Relaxed structures from a DFT study of Be on Ga's site next to Si on Ga's site in GaN (P63mc)

They can include metastable forms and reference structures, such as a clean host or a free molecule. Learned potentials proposed many of the starting structures, and made any amorphous part.

A periodic cell (BeGa76N78Si), relaxed in HSE06:
156
Lattice="11.1469 -2.7582 5.178 -1.5924 -8.2745 10.356 6.3697 -5.5163 -10.356" pbc="T T T"
N 7.962 -6.278 -8.352
Ga 6.364 -7.335 -7.763
N 6.373 -7.356 -5.815
N 9.565 -7.349 -5.816
N 12.77 -7.348 -5.809
N 4.783 -4.598 -5.829
Ga 6.363 -9.202 -5.167
Ga 4.774 -6.434 -5.181
Ga 7.966 -6.438 -5.206
Ga 11.172 -6.439 -5.176
N 7.963 -6.425 -3.253
N 6.381 -3.684 -3.255
N 6.358 -9.202 -3.214
N 9.549 -9.193 -3.224
N 12.742 -9.194 -3.225
N 15.929 -9.195 -3.226
N 4.775 -6.437 -3.228
N 11.161 -6.438 -3.226
N 3.185 -3.674 -3.225
Ga 7.956 -10.118 -2.583
Ga 11.147 -10.11 -2.589
Ga 14.336 -10.111 -2.591
Ga 6.368 -7.36 -2.595
Ga 9.558 -7.352 -2.597
Ga 12.764 -7.354 -2.593
Ga 15.978 -7.354 -2.62
Ga 4.779 -4.596 -2.598
Ga 7.963 -4.597 -2.588
Ga 4.771 -10.147 -2.538
N 6.263 -12.812 -0.622
N 4.781 -10.244 -0.589
N 7.959 -10.124 -0.623
N 11.144 -10.113 -0.635
N 14.333 -10.117 -0.635
N 3.194 -7.383 -0.632
N 6.365 -7.373 -0.64
N 9.551 -7.358 -0.642
N 12.743 -7.355 -0.637
N 4.772 -4.592 -0.641
N 7.96 -4.6 -0.638
N 11.142 -4.595 -0.641
N 3.157 -1.814 -0.618
Be 4.804 -11.969 -0.067
Ga 7.876 -11.965 -0.015
Ga 11.126 -11.953 -0.003
Ga 14.33 -11.958 0.009
Ga 3.221 -9.252 -0.009
Ga 6.332 -9.24 -0.013
Ga 9.545 -9.2 -0.004
Ga 12.739 -9.197 -0.001
Ga 4.775 -6.442 -0.007
Ga 7.954 -6.447 -0.002
Ga 11.145 -6.436 -0.005
Ga 14.336 -6.435 -0.005
Ga 3.175 -3.665 -0.005
Ga 6.366 -3.678 0
Ga 9.553 -3.673 0.01
Ga 1.561 -0.842 -0.015
N 4.918 -12.033 1.948
N 6.366 -9.191 1.948
N 4.772 -6.428 1.949
N 9.558 -14.712 1.951
N 7.823 -12.03 2.003
N 11.112 -11.958 1.953
N 14.33 -11.964 1.962
N 3.204 -9.222 1.953
N 9.536 -9.219 1.953
N 12.736 -9.202 1.954
N 1.601 -6.439 1.952
N 7.961 -6.435 1.952
N 11.143 -6.443 1.953
N 6.368 -3.677 1.953
N 9.557 -3.668 1.964
N 3.171 -3.648 1.954
Si 6.342 -12.856 2.561
Ga 9.532 -12.887 2.591
Ga 12.729 -12.876 2.59
Ga 4.8 -10.158 2.556
Ga 7.934 -10.116 2.588
Ga 11.142 -10.118 2.59
Ga 14.333 -10.126 2.593
Ga 3.193 -7.373 2.584
Ga 6.365 -7.351 2.583
Ga 9.548 -7.363 2.586
Ga 12.74 -7.36 2.587
Ga 1.595 -4.599 2.592
Ga 4.771 -4.587 2.587
Ga 7.967 -4.592 2.592
Ga 11.146 -4.597 2.595
Ga 3.189 -1.813 2.592
Ga 6.384 -1.839 2.594
N 6.369 -12.871 4.368
N 9.553 -12.874 4.536
N 12.738 -12.873 4.539
N 1.591 -10.111 4.543
N 4.781 -10.115 4.526
N 7.96 -10.113 4.535
N 11.148 -10.116 4.541
N 3.186 -7.356 4.541
N 9.558 -7.354 4.541
N 12.742 -7.363 4.542
N 6.373 -7.346 4.539
N 1.591 -4.597 4.545
N 4.78 -4.59 4.542
N 7.981 -4.579 4.545
N 14.449 -15.57 4.59
N 11.157 -4.595 4.555
Ga 7.965 -11.952 5.146
Ga 4.773 -11.948 5.145
Ga 12.812 -14.714 5.171
Ga 11.157 -11.957 5.175
Ga 3.186 -9.195 5.174
Ga 6.366 -9.186 5.17
Ga 9.559 -9.192 5.174
Ga 12.751 -9.209 5.175
Ga 1.589 -6.441 5.182
Ga 4.776 -6.433 5.179
Ga 7.969 -6.421 5.175
Ga 11.154 -6.431 5.174
Ga 3.184 -3.679 5.179
Ga 6.382 -3.672 5.177
Ga 9.582 -3.624 5.17
N 12.777 -14.714 7.133
N 7.953 -11.959 7.097
N 11.151 -11.956 7.128
N 3.182 -9.195 7.134
N 6.368 -9.191 7.123
N 9.559 -9.19 7.126
N 1.581 -6.44 7.136
N 4.77 -6.436 7.136
N 7.962 -6.434 7.129
N 11.163 -6.412 7.131
Ga 9.554 -12.871 7.76
Ga 12.748 -12.876 7.766
Ga 1.582 -10.105 7.772
Ga 4.778 -10.115 7.758
Ga 7.961 -10.114 7.753
Ga 11.151 -10.115 7.763
Ga 3.171 -7.353 7.774
Ga 6.368 -7.353 7.769
Ga -0.03 -7.341 7.793
Ga 9.559 -7.345 7.763
N 4.772 -10.113 9.714
N 7.957 -10.118 9.703
N 11.146 -10.114 9.713
N 6.359 -7.356 9.725
N 9.552 -7.352 9.712
N 3.146 -7.346 9.738
Ga 9.55 -9.195 10.347
Ga 11.144 -11.949 10.359
Ga 3.177 -9.192 10.351
Ga 6.372 -9.199 10.36
N 11.14 -11.946 12.313
N 6.38 -9.2 12.315
N 9.55 -9.193 12.281
Ga 7.991 -10.097 12.997

A periodic cell (BeGa76N78Si), relaxed in DD-r2SCAN (18.4% exact exchange):
156
Lattice="11.0986 -2.7462 5.1569 -1.5855 -8.2385 10.3138 6.342 -5.4924 -10.3138" pbc="T T T"
N 7.927 -6.252 -8.317
Ga 6.336 -7.303 -7.73
N 6.345 -7.323 -5.79
N 9.522 -7.316 -5.791
N 12.713 -7.316 -5.784
N 4.762 -4.577 -5.804
Ga 9.512 -9.154 -5.154
Ga 4.753 -6.406 -5.158
Ga 7.931 -6.41 -5.182
Ga 11.123 -6.41 -5.154
Ga 6.335 -9.161 -5.145
N 6.331 -9.161 -3.2
N 9.508 -9.153 -3.209
N 12.686 -9.153 -3.21
N 15.859 -9.155 -3.212
N 4.754 -6.408 -3.214
N 7.928 -6.397 -3.238
N 11.111 -6.409 -3.211
N 3.171 -3.657 -3.21
N 6.353 -3.667 -3.241
Ga 7.921 -10.074 -2.57
Ga 11.098 -10.066 -2.577
Ga 14.273 -10.067 -2.579
Ga 6.34 -7.327 -2.582
Ga 9.517 -7.32 -2.585
Ga 12.708 -7.321 -2.58
Ga 15.907 -7.321 -2.607
Ga 4.758 -4.576 -2.585
Ga 7.928 -4.576 -2.575
Ga 4.75 -10.102 -2.527
N 6.239 -12.758 -0.62
N 4.76 -10.194 -0.587
N 7.924 -10.079 -0.619
N 11.096 -10.068 -0.632
N 14.27 -10.072 -0.632
N 3.18 -7.35 -0.628
N 6.337 -7.34 -0.637
N 9.509 -7.325 -0.638
N 12.687 -7.323 -0.633
N 4.751 -4.571 -0.637
N 7.925 -4.58 -0.634
N 11.093 -4.574 -0.637
N 3.144 -1.806 -0.615
Be 4.782 -11.916 -0.065
Ga 7.843 -11.913 -0.014
Ga 11.078 -11.9 -0.001
Ga 14.268 -11.905 0.01
Ga 3.205 -9.21 -0.007
Ga 6.305 -9.198 -0.011
Ga 9.504 -9.16 -0.003
Ga 12.684 -9.156 0.001
Ga 4.754 -6.413 -0.006
Ga 7.919 -6.418 0
Ga 11.097 -6.407 -0.003
Ga 14.273 -6.406 -0.004
Ga 6.338 -3.661 0.002
Ga 9.511 -3.657 0.011
Ga 3.161 -3.649 -0.003
Ga 1.555 -0.84 -0.013
N 9.516 -14.648 1.945
N 4.895 -11.979 1.945
N 11.064 -11.905 1.946
N 3.189 -9.181 1.946
N 6.338 -9.151 1.941
N 9.495 -9.178 1.946
N 12.681 -9.161 1.947
N 1.593 -6.411 1.945
N 4.751 -6.399 1.942
N 7.926 -6.407 1.945
N 11.094 -6.414 1.946
N 6.34 -3.66 1.946
N 3.157 -3.632 1.947
N 7.79 -11.976 1.995
N 14.267 -11.911 1.955
N 9.515 -3.651 1.957
Ga 4.778 -10.112 2.548
Si 6.314 -12.8 2.553
Ga 9.491 -12.83 2.581
Ga 12.673 -12.819 2.58
Ga 7.9 -10.072 2.578
Ga 11.094 -10.074 2.581
Ga 14.27 -10.081 2.584
Ga 3.179 -7.34 2.575
Ga 6.337 -7.319 2.574
Ga 9.507 -7.331 2.578
Ga 12.684 -7.327 2.578
Ga 1.587 -4.579 2.583
Ga 4.75 -4.567 2.578
Ga 7.932 -4.571 2.583
Ga 11.097 -4.577 2.586
Ga 3.175 -1.805 2.583
Ga 6.355 -1.83 2.585
N 6.341 -12.815 4.354
N 9.511 -12.817 4.519
N 12.682 -12.816 4.521
N 1.584 -10.067 4.526
N 4.76 -10.071 4.509
N 7.925 -10.069 4.518
N 11.099 -10.072 4.524
N 3.172 -7.324 4.524
N 6.345 -7.314 4.522
N 9.516 -7.322 4.523
N 12.687 -7.331 4.524
N 1.584 -4.577 4.528
N 4.759 -4.57 4.525
N 7.946 -4.559 4.527
N 11.108 -4.575 4.538
N 14.381 -15.504 4.571
Ga 4.752 -11.895 5.127
Ga 7.929 -11.899 5.128
Ga 12.754 -14.649 5.152
Ga 11.108 -11.905 5.156
Ga 3.172 -9.155 5.154
Ga 9.517 -9.152 5.155
Ga 12.695 -9.168 5.155
Ga 6.338 -9.146 5.151
Ga 1.581 -6.412 5.163
Ga 4.755 -6.404 5.159
Ga 7.934 -6.393 5.155
Ga 11.105 -6.403 5.155
Ga 6.354 -3.656 5.157
Ga 9.539 -3.609 5.151
N 12.72 -14.649 7.105
N 7.918 -11.907 7.07
N 11.101 -11.904 7.1
N 3.168 -9.155 7.106
N 6.34 -9.151 7.095
N 9.517 -9.149 7.098
N 1.574 -6.411 7.108
N 4.75 -6.408 7.108
N 7.927 -6.405 7.101
N 11.114 -6.385 7.103
Ga 9.512 -12.814 7.73
Ga 12.692 -12.82 7.736
Ga 1.575 -10.061 7.742
Ga 4.757 -10.07 7.728
Ga 7.926 -10.069 7.723
Ga 11.102 -10.071 7.733
Ga 3.157 -7.32 7.744
Ga 6.34 -7.321 7.739
Ga 9.517 -7.313 7.733
Ga -0.03 -7.309 7.762
N 4.751 -10.069 9.676
N 7.923 -10.073 9.665
N 11.098 -10.069 9.674
N 3.133 -7.314 9.7
N 6.331 -7.323 9.686
N 9.511 -7.32 9.673
Ga 11.095 -11.896 10.319
Ga 3.164 -9.151 10.311
Ga 6.344 -9.158 10.32
Ga 9.508 -9.154 10.307
N 9.508 -9.153 12.232
N 11.092 -11.894 12.264
N 6.351 -9.159 12.266
Ga 7.955 -10.053 12.945

A periodic cell (BeGa76N78Si), relaxed in r2SCAN:
156
Lattice="11.1433 -2.7573 5.1844 -1.5919 -8.2718 10.3687 6.3676 -5.5145 -10.3687" pbc="T T T"
N 7.959 -6.276 -8.363
Ga 6.361 -7.333 -7.77
N 6.371 -7.353 -5.822
N 9.561 -7.346 -5.823
N 12.765 -7.345 -5.816
N 4.781 -4.596 -5.836
Ga 6.361 -9.198 -5.171
Ga 9.55 -9.192 -5.18
Ga 4.772 -6.432 -5.185
Ga 7.963 -6.435 -5.209
Ga 11.168 -6.436 -5.181
N 7.961 -6.423 -3.257
N 6.378 -3.682 -3.258
N 6.356 -9.198 -3.217
N 9.546 -9.19 -3.227
N 12.738 -9.19 -3.229
N 15.923 -9.191 -3.23
N 4.773 -6.434 -3.232
N 11.157 -6.435 -3.23
N 3.184 -3.672 -3.229
Ga 7.953 -10.115 -2.583
Ga 11.143 -10.106 -2.59
Ga 14.331 -10.107 -2.591
Ga 6.366 -7.357 -2.595
Ga 12.76 -7.351 -2.593
Ga 15.972 -7.351 -2.62
Ga 9.555 -7.349 -2.598
Ga 4.777 -4.594 -2.598
Ga 7.96 -4.595 -2.588
Ga 4.769 -10.143 -2.537
N 6.26 -12.807 -0.622
N 4.779 -10.24 -0.588
N 7.956 -10.12 -0.624
N 11.14 -10.109 -0.636
N 14.328 -10.113 -0.636
N 3.193 -7.38 -0.633
N 6.363 -7.37 -0.641
N 9.548 -7.355 -0.642
N 12.738 -7.352 -0.637
N 4.77 -4.59 -0.641
N 7.957 -4.598 -0.638
N 11.138 -4.593 -0.641
N 3.156 -1.814 -0.619
Be 4.801 -11.964 -0.06
Ga 7.875 -11.961 -0.014
Ga 14.325 -11.953 0.011
Ga 11.123 -11.948 0
Ga 3.22 -9.248 -0.007
Ga 6.329 -9.235 -0.01
Ga 9.542 -9.197 -0.002
Ga 12.735 -9.193 0.002
Ga 4.774 -6.439 -0.005
Ga 7.951 -6.444 0.001
Ga 11.141 -6.433 -0.002
Ga 14.331 -6.432 -0.003
Ga 3.174 -3.663 -0.003
Ga 6.364 -3.676 0.002
Ga 9.549 -3.672 0.013
Ga 1.562 -0.843 -0.013
N 4.915 -12.028 1.946
N 9.554 -14.707 1.954
N 7.82 -12.025 2.005
N 11.109 -11.953 1.955
N 14.325 -11.959 1.965
N 3.202 -9.218 1.955
N 6.363 -9.187 1.95
N 9.533 -9.215 1.955
N 12.732 -9.199 1.957
N 1.6 -6.437 1.955
N 4.77 -6.425 1.952
N 7.958 -6.433 1.955
N 11.138 -6.44 1.955
N 6.365 -3.675 1.955
N 9.553 -3.666 1.967
N 3.169 -3.647 1.956
Si 6.339 -12.851 2.566
Ga 9.529 -12.881 2.596
Ga 12.724 -12.871 2.595
Ga 4.797 -10.153 2.562
Ga 7.932 -10.112 2.593
Ga 11.138 -10.114 2.596
Ga 14.328 -10.122 2.599
Ga 3.192 -7.37 2.59
Ga 9.545 -7.36 2.592
Ga 12.735 -7.357 2.593
Ga 6.362 -7.349 2.589
Ga 1.594 -4.597 2.598
Ga 4.769 -4.585 2.593
Ga 7.964 -4.59 2.598
Ga 11.142 -4.595 2.601
Ga 3.187 -1.812 2.598
Ga 6.381 -1.838 2.6
N 6.366 -12.866 4.374
N 9.549 -12.869 4.542
N 12.733 -12.868 4.545
N 1.59 -10.108 4.549
N 4.779 -10.111 4.532
N 7.958 -10.109 4.541
N 11.144 -10.112 4.547
N 3.185 -7.353 4.547
N 9.554 -7.351 4.547
N 12.738 -7.361 4.547
N 6.371 -7.343 4.545
N 4.778 -4.588 4.548
N 14.444 -15.564 4.597
N 1.59 -4.595 4.551
N 7.978 -4.578 4.55
N 11.153 -4.593 4.561
Ga 12.806 -14.709 5.18
Ga 11.153 -11.953 5.184
Ga 4.771 -11.943 5.155
Ga 7.961 -11.947 5.155
Ga 3.185 -9.192 5.183
Ga 6.363 -9.183 5.179
Ga 9.556 -9.189 5.183
Ga 12.747 -9.205 5.184
Ga 1.588 -6.438 5.192
Ga 4.774 -6.43 5.188
Ga 7.966 -6.419 5.184
Ga 11.149 -6.429 5.183
Ga 6.379 -3.671 5.185
Ga 9.577 -3.623 5.178
N 12.772 -14.708 7.141
N 7.95 -11.955 7.107
N 11.146 -11.952 7.137
N 3.181 -9.192 7.143
N 6.366 -9.188 7.132
N 9.555 -9.186 7.135
N 1.58 -6.437 7.145
N 4.769 -6.434 7.145
N 7.959 -6.431 7.138
N 11.159 -6.411 7.14
Ga 9.551 -12.866 7.772
Ga 12.743 -12.871 7.778
Ga 1.581 -10.102 7.784
Ga 4.776 -10.111 7.77
Ga 7.958 -10.11 7.765
Ga 11.147 -10.111 7.776
Ga -0.03 -7.339 7.806
Ga 3.17 -7.35 7.786
Ga 6.366 -7.35 7.781
Ga 9.555 -7.342 7.775
N 4.771 -10.109 9.727
N 7.955 -10.114 9.716
N 11.142 -10.11 9.725
N 6.357 -7.353 9.737
N 9.549 -7.35 9.724
N 3.146 -7.343 9.75
Ga 11.14 -11.944 10.374
Ga 3.177 -9.188 10.366
Ga 6.37 -9.195 10.376
Ga 9.546 -9.191 10.364
N 11.136 -11.942 12.328
N 6.377 -9.196 12.33
N 9.546 -9.19 12.298
Ga 7.987 -10.094 13.017
